Relaxed structures from a DFT study of Ga on Si's site near the interface of SiO2 on the polar faces of GaN

They can include metastable forms and reference structures, such as a clean host or a free molecule. Learned potentials proposed many of the starting structures, and made any amorphous part.

A periodic cell (Ga159H12N150O146Si65, charge -1), relaxed in HSE06:
532
Lattice="11.0371 11.4701 0 -11.9201 11.4701 0 0.483 -0.349 25.1699" pbc="T T T"
N -9.175 8.864 0.445
N 2.305 8.862 0.443
N -3.019 7.22 0.506
N -3.463 18.691 0.515
N -6.887 11.127 0.614
N 4.593 11.127 0.617
N -2.098 4.197 0.705
N 3.223 5.744 0.721
N 0.119 6.493 0.723
N -6.068 8.024 0.694
N 5.41 8.024 0.698
N -2.541 15.668 0.704
N 5.805 16.363 0.749
N 2.781 17.217 0.719
N -0.324 17.964 0.722
N -0.769 9.577 0.828
N -3.761 10.365 0.85
N -5.674 16.363 0.75
N -1.212 21.047 0.834
N -1.168 1.202 0.916
N 1.008 3.48 0.857
N 7.718 10.365 0.857
N -10.033 11.942 0.857
N 1.447 11.943 0.852
N -1.61 12.673 0.909
N -4.726 13.408 0.904
N 6.754 13.408 0.907
N 0.567 14.951 0.853
N -7.812 14.202 0.972
N 3.667 14.203 0.97
Ga -7.406 9.361 1.226
Ga 4.071 9.361 1.228
Ga -3.467 5.448 1.265
Ga 1.881 7.075 1.27
Ga -1.225 7.749 1.257
Ga -4.281 8.559 1.327
Ga 7.196 8.559 1.335
Ga -10.451 10.1 1.325
Ga 1.028 10.101 1.32
Ga -3.909 16.917 1.269
Ga 1.438 18.545 1.27
Ga -1.667 19.218 1.262
Ga -2.504 2.447 1.444
Ga 2.762 4.006 1.442
Ga -0.357 4.752 1.368
Ga 4.996 6.214 1.378
Ga -5.164 11.596 1.393
Ga 6.315 11.596 1.397
Ga -8.204 12.365 1.362
Ga 3.275 12.366 1.361
Ga -2.946 13.916 1.44
Ga 2.32 15.477 1.438
Ga -0.799 16.223 1.366
Ga 4.555 17.685 1.375
Ga 0.561 1.715 1.508
Ga -2.026 10.902 1.493
Ga 9.453 10.902 1.502
Ga 0.119 13.185 1.501
Ga -6.044 14.668 1.53
Ga 5.435 14.669 1.529
N 1.895 7.055 3.25
N -1.232 7.783 3.243
N -7.391 9.325 3.223
N 4.088 9.325 3.224
N 1.453 18.525 3.25
N -1.673 19.254 3.248
N -0.336 4.732 3.322
N -3.423 5.505 3.253
N 4.982 6.264 3.316
N -4.293 8.543 3.277
N 7.186 8.544 3.284
N 1.019 10.077 3.278
N -5.173 11.598 3.347
N -8.246 12.368 3.337
N 3.233 12.368 3.335
N -0.778 16.203 3.319
N -3.866 16.975 3.256
N 4.54 17.735 3.313
N 0.577 21.548 3.284
N 0.579 1.685 3.425
N 2.763 3.986 3.372
N -2.065 10.853 3.413
N 9.414 10.853 3.422
N 6.307 11.598 3.352
N 0.137 13.156 3.417
N -2.973 13.917 3.388
N 8.507 13.917 3.393
N -6.057 14.67 3.44
N 5.422 14.67 3.439
N 2.321 15.457 3.368
Ga 0.116 6.531 3.905
Ga -2.976 7.269 3.937
Ga -6.068 8.057 3.925
Ga 5.41 8.057 3.928
Ga -9.134 8.822 3.934
Ga 2.344 8.824 3.933
Ga -0.741 9.549 3.946
Ga -0.325 18 3.908
Ga -3.417 18.738 3.942
Ga -1.194 1.178 4.029
Ga 0.996 3.482 4.001
Ga -2.108 4.25 3.965
Ga -5.167 5.006 3.98
Ga 3.212 5.778 3.952
Ga -3.846 10.322 3.97
Ga 7.632 10.322 3.976
Ga -6.938 11.087 3.964
Ga 4.539 11.086 3.965
Ga -10.012 11.853 3.971
Ga 1.465 11.854 3.966
Ga -1.637 12.647 4.024
Ga -4.734 13.378 4.012
Ga 6.745 13.379 4.013
Ga -7.84 14.157 4.007
Ga 3.637 14.159 4.004
Ga 0.553 14.952 3.997
Ga -2.549 15.719 3.965
Ga -5.608 16.475 3.984
Ga 2.769 17.248 3.95
Ga -1.181 21.017 3.952
N 0.995 3.464 5.929
N -2.111 4.247 5.912
N 3.225 5.764 5.895
N 0.124 6.524 5.874
N -2.978 7.278 5.896
N -6.057 8.051 5.893
N 5.422 8.051 5.897
N -9.132 8.828 5.892
N 2.347 8.829 5.89
N -0.736 9.557 5.893
N -3.847 10.322 5.918
N 7.632 10.323 5.928
N -6.936 11.091 5.923
N 4.542 11.09 5.923
N -10.028 11.851 5.921
N 1.449 11.852 5.913
N -4.752 13.385 5.942
N 6.729 13.387 5.945
N 3.631 14.166 5.95
N 0.551 14.934 5.923
N -2.553 15.718 5.91
N -5.619 16.474 5.926
N 5.86 16.474 5.922
N 2.781 17.234 5.892
N -0.319 17.993 5.877
N -3.418 18.748 5.9
N -1.176 21.026 5.902
N -1.64 12.634 5.963
N 9.842 12.634 5.972
N -7.847 14.165 5.952
Ga -0.334 4.733 6.53
Ga 1.903 7.04 6.505
Ga -1.212 7.793 6.535
Ga -2.07 10.819 6.545
Ga 9.412 10.818 6.548
Ga -2.986 13.924 6.534
Ga 8.494 13.924 6.537
Ga -0.777 16.2 6.535
Ga 1.46 18.508 6.508
Ga -1.653 19.259 6.541
Ga 0.593 1.673 6.568
Ga 2.748 3.995 6.559
Ga -3.43 5.511 6.589
Ga 4.981 6.271 6.575
Ga -4.293 8.55 6.572
Ga 7.184 8.546 6.573
Ga -7.37 9.312 6.573
Ga 4.107 9.311 6.574
Ga 1.009 10.082 6.572
Ga -5.165 11.596 6.57
Ga 6.31 11.599 6.568
Ga -8.27 12.363 6.559
Ga 3.204 12.364 6.554
Ga 0.147 13.143 6.564
Ga -6.064 14.687 6.558
Ga 5.412 14.689 6.554
Ga 2.301 15.465 6.558
Ga -3.87 16.979 6.594
Ga 4.537 17.741 6.568
Ga 0.571 21.55 6.577
N 1.925 7.041 8.429
N 1.48 18.511 8.433
N 0.606 1.662 8.521
N 2.716 4.005 8.497
N -0.341 4.709 8.469
N -3.451 5.502 8.547
N 4.986 6.268 8.535
N -1.22 7.792 8.483
N -4.285 8.553 8.531
N 7.194 8.552 8.534
N -7.357 9.312 8.54
N 4.122 9.31 8.546
N 1.009 10.087 8.538
N -2.052 10.802 8.485
N 9.432 10.803 8.494
N -5.154 11.596 8.518
N 6.321 11.604 8.521
N -8.277 12.366 8.507
N 3.2 12.367 8.498
N 0.16 13.132 8.508
N -3.008 13.923 8.451
N 8.477 13.918 8.461
N -6.08 14.695 8.499
N 5.399 14.694 8.497
N 2.267 15.474 8.494
N -0.783 16.178 8.472
N 4.541 17.733 8.525
N -1.661 19.261 8.492
N -3.893 16.977 8.552
N 0.571 21.556 8.55
Ga 0.154 6.517 8.996
Ga -1.661 12.638 9.011
Ga 9.825 12.637 9.01
Ga -0.287 17.979 9.007
Ga -2.11 4.217 9.123
Ga 2.322 8.795 9.141
Ga -6.927 11.128 9.129
Ga 4.542 11.128 9.119
Ga -4.758 13.406 9.132
Ga 6.718 13.415 9.127
Ga -7.87 14.194 9.066
Ga 3.602 14.194 9.055
Ga -2.554 15.682 9.131
Ga 1.891 20.26 9.143
Ga 0.974 3.455 9.184
Ga 3.211 5.769 9.177
Ga -2.972 7.278 9.193
Ga -6.025 8.018 9.193
Ga 5.456 8.021 9.206
Ga -0.739 9.542 9.208
Ga -3.802 10.336 9.188
Ga 7.67 10.335 9.165
Ga -10.012 11.859 9.227
Ga 1.458 11.862 9.224
Ga 0.523 14.913 9.198
Ga -5.657 16.448 9.243
Ga 5.818 16.45 9.237
Ga 2.767 17.234 9.175
Ga -3.413 18.747 9.202
Ga -1.174 21.004 9.209
N 0.219 6.511 10.858
N 9.791 12.647 10.884
N -1.706 12.656 10.866
N -7.936 14.224 10.95
N 3.545 14.226 10.936
N -0.223 17.979 10.871
N -2.124 4.199 11.056
N 3.223 5.761 11.098
N 2.359 8.802 11.084
N -3.729 10.352 11.134
N 7.739 10.365 11.11
N -6.939 11.145 11.103
N 4.537 11.144 11.101
N -4.812 13.409 11.061
N 6.681 13.424 11.072
N -2.573 15.678 11.057
N 2.78 17.227 11.095
N 1.934 20.267 11.089
N 0.894 3.423 11.203
N -2.972 7.255 11.164
N -6.01 8.035 11.189
N 5.476 8.05 11.222
N -0.695 9.472 11.227
N 1.498 11.87 11.244
N 0.447 14.878 11.209
N 5.774 16.419 11.246
N -3.417 18.739 11.176
N -1.132 20.946 11.245
N -9.99 11.869 11.279
N -5.706 16.42 11.252
Ga -7.343 9.338 11.469
Ga 4.112 9.336 11.462
Ga -0.379 4.838 11.596
Ga -1.135 7.596 11.647
Ga -0.825 16.292 11.609
Ga 0.435 1.566 11.691
Ga -1.924 10.927 11.713
Ga 9.539 10.901 11.667
Ga -5.101 11.627 11.74
Ga 6.354 11.628 11.688
Ga -8.165 12.508 11.726
Ga 3.293 12.51 11.703
Ga -0.034 13.002 11.744
Ga -3.003 13.874 11.685
Ga 8.479 13.881 11.651
Ga -6.193 14.576 11.721
Ga 5.27 14.585 11.72
Ga -1.577 19.048 11.673
Ga 2.714 3.993 11.786
Ga -3.461 5.442 11.767
Ga 1.887 7.003 11.774
Ga 2.259 15.457 11.781
Ga -3.9 16.909 11.776
Ga 1.451 18.462 11.778
Ga -4.228 8.598 11.873
Ga 7.264 8.617 11.882
Ga 1.067 10.056 11.925
Ga 4.468 17.735 11.948
Ga 0.653 21.495 11.916
Ga 4.911 6.261 11.955
O -0.85 6.03 13.046
O -0.794 11.771 13.075
O -1.296 17.495 13.062
O 10.527 11.805 13.168
O -7.026 13.522 13.208
O 4.429 13.542 13.203
H 2.712 3.923 13.316
H 1.674 6.921 13.288
H 2.282 15.411 13.311
H 1.236 18.41 13.293
O -5.33 11.192 13.444
O 6.218 11.349 13.437
O -3.092 13.5 13.411
O 8.524 13.476 13.417
O -3.28 5.27 13.553
O 1.51 9.741 13.647
O -3.743 16.812 13.566
O -4.281 8.768 13.673
O 7.383 8.969 13.67
O -10.023 9.756 13.665
O 4.785 6.384 13.78
O 4.363 17.843 13.773
Si -1.868 5.57 14.238
Si 9.397 12.407 14.236
Si -2.318 17.034 14.259
Si -4.461 10.217 14.401
Si 7.076 10.389 14.389
Ga -2.092 12.349 14.375
O -2.996 10.807 14.727
O 8.512 11.132 14.725
Si -6.945 13.879 14.816
Si 4.489 13.916 14.805
O 3.14 8.049 14.943
O -8.262 8.116 14.888
Si -9.103 9.495 14.945
Si 2.389 9.477 14.948
O -5.864 15.101 14.909
O 5.608 15.106 14.894
O -1.317 4.258 14.979
O 3.563 10.607 14.97
O -8 10.689 14.996
O -1.807 15.711 14.995
Si 3.93 6.655 15.121
Si 3.523 18.17 15.11
O 2.833 5.455 15.32
O -1.861 6.825 15.26
O -8.4 14.356 15.343
O 3.044 14.426 15.317
O 2.397 17.008 15.328
O -2.297 18.287 15.292
O -0.884 1.679 15.454
O 0.993 3.482 15.694
O -5.455 10.156 15.71
O 6.121 10.284 15.707
O -6.47 12.647 15.732
O 4.935 12.681 15.735
O -1.219 13.179 15.7
O 0.527 15.133 15.746
Si -0.576 3.198 15.936
Si 2.506 3.998 15.934
Si 2.058 15.554 15.941
O -4.095 5.824 16.033
Si -6.76 11.066 15.978
Si 4.738 11.088 15.975
Si -1.018 14.722 16.015
O -4.551 17.3 16.054
Si -5.139 15.772 16.194
Si 6.338 15.777 16.175
O 1.528 9.574 16.299
O 1.074 20.969 16.301
Si -2.953 6.935 16.432
O -6.665 6.794 16.534
O 4.789 6.769 16.533
Si -3.399 18.397 16.453
O -3.3 8.501 16.671
O 8.189 8.507 16.672
O 7.461 14.753 16.712
O -0.982 9.866 16.837
O -4.02 14.763 16.751
O -1.423 21.328 16.874
O -6.293 15.911 17.33
O 5.198 15.921 17.32
O -1.125 3.327 17.472
O 2.628 4.101 17.521
Si 0.482 9.595 17.497
Si 9.018 9.634 17.501
Si -2.47 9.666 17.452
O -7.252 10.821 17.502
O 4.256 10.807 17.493
O -1.579 14.968 17.55
O 2.262 15.615 17.521
Si 0.049 21.037 17.514
O -3.38 10.987 17.666
O 8.116 10.962 17.695
Si 5.269 5.936 17.859
O -2.342 6.449 17.85
Si 4.85 17.418 17.853
O -2.82 17.93 17.889
Si -2.654 3.192 18.048
Si -3.095 14.708 18.088
O 0.525 8.17 18.295
O 0.074 19.625 18.326
O -10.557 10.778 18.522
O 0.899 10.793 18.523
O -4.851 6.436 18.68
O 6.586 6.449 18.702
O -3.321 13.302 18.841
O 8.132 13.282 18.832
Si 2.746 4.865 18.917
O 4.054 5.824 18.914
Si 2.346 16.35 18.93
O 3.655 17.314 18.934
Si -3.323 5.964 19.047
O -2.103 9.22 18.98
O 9.37 9.187 19.023
Si -7.03 11.301 19.025
Si 4.448 11.286 19.024
Si -3.9 11.804 18.98
Si 7.578 11.778 19.002
O -3.108 4.355 19.09
O -5.49 11.756 19.148
O -3.615 15.841 19.141
Si -3.807 17.449 19.082
O 1.455 5.801 19.197
O 5.991 11.727 19.166
O 1.05 17.272 19.225
O -7.912 12.637 19.295
O 3.569 12.625 19.282
Si 0.992 7.302 19.581
Si 0.557 18.761 19.61
O 2.905 3.662 19.965
O 4.03 10.044 20.005
O -7.441 10.056 20.013
Si -10.714 11.329 20.043
Si 0.755 11.331 20.048
O 2.49 15.127 19.958
O 2.27 8.043 20.231
O 1.649 1.401 20.258
Si -2.044 10.112 20.333
O -3.321 11.09 20.324
O 8.167 11.082 20.348
O 1.218 12.868 20.27
Si -8.793 13.573 20.287
Si 2.697 13.566 20.28
O 1.825 19.526 20.254
O -2.86 6.615 20.441
Si 9.445 10.103 20.361
O -0.777 11.102 20.481
O 10.709 11.098 20.466
O -3.33 18.114 20.468
O -0.239 7.144 20.645
O -0.684 18.585 20.662
Si -8.6 9.385 20.941
Si 2.869 9.372 20.93
O -9.786 10.477 21.048
O 1.683 10.461 21.038
Si -1.705 7.372 21.282
Si -2.146 18.837 21.3
O -2.004 8.955 21.448
O -2.411 20.427 21.483
O -7.98 13.661 21.678
O 3.519 13.654 21.666
O -6.568 11.523 22.351
O 4.916 11.517 22.354
O -8.232 8.943 22.469
O 3.242 8.927 22.456
O -1.826 6.771 22.809
Si -7.098 12.956 22.811
Si 4.389 12.953 22.809
O -2.266 18.235 22.827
O -5.748 8.969 23.423
O 5.726 8.967 23.426
O 4.936 4.508 23.498
O -0.42 4.612 23.549
O 1.138 7.65 23.523
O 4.492 15.974 23.501
O -0.86 16.079 23.55
O 0.699 19.12 23.52
O -1.684 2.244 23.621
O -3.112 4.42 23.641
O 2.338 5.049 23.568
O -5.894 13.728 23.58
O -2.126 13.714 23.62
O 5.593 13.727 23.576
O -3.554 15.89 23.642
O 1.896 16.52 23.567
O 1.121 1.186 23.749
O -4.502 6.577 23.659
O 6.975 6.576 23.665
O 0.682 12.653 23.743
O 4.273 6.928 23.818
O -3.16 8.648 23.829
O 8.316 8.647 23.836
Si 2.306 8.702 23.78
Ga -5.876 10.709 23.79
O -1.571 10.66 23.84
Ga 5.604 10.707 23.796
O 9.908 10.661 23.847
O -4.133 11.232 23.822
O 7.348 11.23 23.828
O 3.834 18.398 23.813
Si 1.861 20.176 23.786
Ga 0.775 5.903 23.934
Si -2.948 7.064 23.935
O -9.825 10.203 23.883
O 1.667 10.204 23.877
Ga 0.332 17.373 23.933
Si -3.392 18.533 23.946
O -8.224 12.509 23.959
O 3.257 12.515 23.954
Ga -5.315 15.485 23.969
Ga 6.165 15.485 23.968
Ga -0.623 0.9 24.113
Si -1.683 3.78 24.052
Si 3.784 5.396 24.096
Si -5.74 7.568 24.096
Si 5.737 7.567 24.1
Ga -1.064 12.37 24.105
Si -2.125 15.25 24.051
Si 3.342 16.867 24.094
Si -3.035 10.177 24.254
Si 8.444 10.176 24.262
Si -9.606 11.75 24.27
Si 1.878 11.752 24.265
H 1.501 3.072 25.006
H -0.342 9.348 24.983
H 1.06 14.546 25.001
H -0.784 20.82 24.99
H -4.273 13.024 25.051
H 7.208 13.022 25.054
H -7.247 13.869 25.129
H 4.23 13.869 25.126
